Calculated properties

1. TaIr2Ga (I4/mmm): HSE06 hybrid DFT average DOS within approximately ±0.2 eV of the Fermi level 0.085 states/eV per atom
2. DyMn2Ge2(100) (I4/mmm), thickness t = 7.8 Å: DFT (PBEsol) theoretical energy gap 0.0 eV
3. Ti8Ta(110) (I4/mmm), thickness t = 12.2 Å: HSE06 hybrid DFT (remark: doubtful: it includes the strain energy of another functional's geometry) surface formation energy 1.8 J/m^2
4. Al2Se3 (P3m1), sheet, 1 layer: PET-MAD-S 1.6+D3(BJ) (machine-learned potential) formation energy per atom -0.9 eV atom⁻¹
5. Hf3GaC (Cmcm), neutral interstitial Hf, 30 atoms/cell: DFT-LDA average DOS within approximately ±0.4 eV of the Fermi level 0.538 states/eV per atom
6. Mg5CrSi6O18 (P-1), intermediate defect pair: HSEsol (remark: doubtful: it includes the strain energy of another functional's geometry) binding energy Eb of the defect pair (negative for attraction) -0.046 eV
7. Ba8Te2SeSI4 (Immm): r2SCAN meta-GGA calculated density 5.070 g/cm³, avg. NN distance rNN 3.362 Å, unit-cell parameter a 9.685 Å, lattice constant b 9.717 Å, lattice constant c 13.73 Å, S–neighbour distance averaged over the 6 closest atoms 3.281 Å
8. Mg4In5Ga (P4/mmm): HSE12s average DOS within approximately ±0.2 eV of the Fermi level 0.339 states/eV per atom
9. Ni2Zr3Ge4 (C2/m), neutral vacant Ge site (3-fold site), 27 atoms/cell: r2SCAN meta-GGA avg. 1NN radial relaxation around the defect (+ outward, − inward) -0.254 Å, largest displacement of a host atom 0.266 Å
10. Cd3Zn2S4Te (Imm2), neutral Zn-on-Cd antisite defect (site 1 of 3), 30 atoms/cell: r2SCAN meta-GGA theoretical largest eigenvalue gap in the neighborhood of the Fermi level 0.892 eV, theoretical energy gap between occupied and unoccupied states 0.892 eV
11. YIn6GaN8 (P-42m), neutral Y-on-In antisite defect (site 2 of 3), 32 atoms/cell: r2SCAN meta-GGA avg. 1NN radial relaxation around the defect (+ outward, − inward) 0.057 Å, largest displacement of a host atom 0.057 Å
12. Nb3Au2 (I4/mmm), V substituting for Nb (next to 2 Au and 12 Nb), 1 in 15: HSE06 hybrid DFT ΔE_sub 0.2 eV
13. Zr2RuGa8 (P4/mmm), neutral vacant Zr site, 44 atoms/cell: DFT (PBEsol) average DOS within approximately ±0.4 eV of the Fermi level 0.364 states/eV per atom
14. La2Ni4GeSb3 (P-4m2), Bi substitutional on Sb (4-fold site), 1-in-12 replacement: r2SCAN meta-GGA ΔE_sub 0.9 eV
15. LaPdZn2Si (Imm2), In substitutional on Si, 11.1% In doping: DFT (PBEsol) average DOS within approximately ±0.4 eV of the Fermi level 0.527 states/eV per atom
16. BaAl2Sn2 (I4/mmm): DFT (PBEsol) average DOS within approximately ±0.4 eV of the Fermi level 0.356 states/eV per atom
17. La6CN2 (P-1), (100) surface, 10.7 Å film: DFT-LDA work function Φ 2.5 eV
18. Fr2ZnTe2 (C2/c), I substituting for Te, 1 in 12: DFT (PBEsol) (remark: doubtful) ΔE_sub 0.3 eV
19. TiIrGe (P-6m2), (11-20) surface, 6.4 Å film: r2SCAN meta-GGA work function Φ 4.5 eV
20. Nb2W2Mo(110) (Fmm2), thickness t = 9.1 Å: rev-vdW-DF2 (remark: doubtful: it includes the strain energy of another functional's geometry) surface formation energy 3.2 J/m^2
21. NiZnAl4(110) (I4_1/amd), thickness t = 4.1 Å: HSE06 hybrid DFT work function Φ 4.3 eV
22. La3Co(001) (Pnma), thickness t = 9.7 Å: DFT (PBEsol) work function Φ 2.7 eV
23. SrLuCuSe3 (Cmcm), Cd substituting for Cu, 1 in 6: r2SCAN meta-GGA theoretical largest eigenvalue gap in the neighborhood of the Fermi level 1.463 eV, theoretical energy gap between occupied and unoccupied states 0.000 eV
24. WMo3Se6Te2 (Cm), Br substituting for Se (site 6 of 6), 1 in 12: HSE06+D3(BJ) theoretical largest eigenvalue gap in the neighborhood of the Fermi level 0.674 eV, theoretical energy gap between occupied and unoccupied states 0.000 eV